Computed values

compound  case  method  position of the reacted slab's lowest empty electronic state relative to E_vac after release of any product gas [eV]
α-cristobalite SiO2(101) with 4.9 single silanols per nm²  reaction O-H* + SiHMe(OEt)2 → O-SiHMe(OEt)* + EtOH (first ligand exchange), 1.63 nm² cell  HSE06-D3(BJ)//r2SCAN+rVV10  -0.93
β-Si3N4(0001) terminated with 6.0 NH2 and 6.0 NH groups per nm²  reaction N-H* + BMe3 → N-BMe2* + CH4 (first ligand exchange), 1.50 nm² cell  HSE06-D3(BJ)//r2SCAN+rVV10  -0.85